Simulation summary

| Crystal | Symmetry | Case | Method | Remark | Result |
|---|---|---|---|---|---|
| Sr4Nb2O9 (strontium niobium oxide) | P63/m | hole transport | HSE06 + SOC | - | Seebeck coefficient (1e+18 cm⁻³ doping, 300 K) 744 uV/K; Seebeck coefficient (1e+19 cm⁻³ doping, 300 K) 546 uV/K; Seebeck coefficient (1e+20 cm⁻³ doping, 300 K) 348 uV/K; Seebeck coefficient (1e+21 cm⁻³ doping, 300 K) 152 uV/K |
| TlSe-type In0.5Ga0.5Te | - | negative charge carriers (e⁻) | r2SCAN + SOC | The undoped crystal's own electrons and holes change the coefficient by 10 μV/K or more up to 10²⁰ per cm³ at 300 K, up to 10²⁰ at 600 K and up to 10²⁰ at 900 K, and the second set's often at heavier doping and lower temperature too. Those values hang on the overlap, and on giving electrons and holes the same relaxation time. r2SCAN can close a real gap. HSE06 gives these bands a gap of 0.05 eV | Seebeck coefficient (1e+18 cm⁻³ doping, 300 K) -16 uV/K; Seebeck coefficient (1e+19 cm⁻³ doping, 300 K) -33 uV/K; Seebeck coefficient (1e+20 cm⁻³ doping, 300 K) -93 uV/K; Seebeck coefficient (1e+21 cm⁻³ doping, 300 K) -24 uV/K |
| ordered AlAs0.5P0.5 | P-4m2 | hole transport | r2SCAN + SOC | - | Seebeck coefficient (1e+18 cm⁻³ doping, 300 K) 520 uV/K; Seebeck coefficient (1e+19 cm⁻³ doping, 300 K) 328 uV/K; Seebeck coefficient (1e+20 cm⁻³ doping, 300 K) 164 uV/K; Seebeck coefficient (1e+21 cm⁻³ doping, 300 K) 59 uV/K |
| Hf2TiPt4Sb4 (hafnium titanium platinum antimonide) | I-42m | hole transport | HSE06 + SOC | - | Seebeck coefficient (1e+18 cm⁻³ doping, 300 K) 555 uV/K; Seebeck coefficient (1e+19 cm⁻³ doping, 300 K) 358 uV/K; Seebeck coefficient (1e+20 cm⁻³ doping, 300 K) 171 uV/K; Seebeck coefficient (1e+21 cm⁻³ doping, 300 K) 50 uV/K |
| copper(I) azide | I41/amd | hole transport | r2SCAN + SOC | The undoped crystal's own electrons and holes change the coefficient by 10 μV/K or more up to 10¹⁸ per cm³ at 900 K, and the second set's often at heavier doping and lower temperature too. Those values hang on the gap, and on giving electrons and holes the same relaxation time. r2SCAN usually makes a gap too narrow. HSE06 gives these bands a gap of 2.03 eV | Seebeck coefficient (1e+18 cm⁻³ doping, 300 K) 532 uV/K; Seebeck coefficient (1e+19 cm⁻³ doping, 300 K) 335 uV/K; Seebeck coefficient (1e+20 cm⁻³ doping, 300 K) 156 uV/K; Seebeck coefficient (1e+21 cm⁻³ doping, 300 K) 55 uV/K |
| Ba3Hf2Se7 | I4/mmm | electrons | HSE06 + SOC | - | Seebeck coefficient (1e+18 cm⁻³ doping, 300 K) -402 uV/K; Seebeck coefficient (1e+19 cm⁻³ doping, 300 K) -208 uV/K; Seebeck coefficient (1e+20 cm⁻³ doping, 300 K) -67 uV/K |
| PtIn8O8 | Fm-3m | holes | r2SCAN + SOC | The undoped crystal's own electrons and holes change the coefficient by 10 μV/K or more up to 10¹⁸ per cm³ at 900 K, and the second set's often at heavier doping and lower temperature too. Those values hang on the gap, and on giving electrons and holes the same relaxation time. r2SCAN usually makes a gap too narrow. HSE06 gives these bands a gap of 1.66 eV | Seebeck coefficient (1e+18 cm⁻³ doping, 300 K) 752 uV/K; Seebeck coefficient (1e+19 cm⁻³ doping, 300 K) 554 uV/K; Seebeck coefficient (1e+20 cm⁻³ doping, 300 K) 356 uV/K; Seebeck coefficient (1e+21 cm⁻³ doping, 300 K) 161 uV/K |
| C6H16N2O10Te2V2 | P-1 | hole transport | HSE06 + SOC | - | Seebeck coefficient (1e+18 cm⁻³ doping, 300 K) 622 uV/K; Seebeck coefficient (1e+19 cm⁻³ doping, 300 K) 424 uV/K; Seebeck coefficient (1e+20 cm⁻³ doping, 300 K) 229 uV/K; Seebeck coefficient (1e+21 cm⁻³ doping, 300 K) 55 uV/K |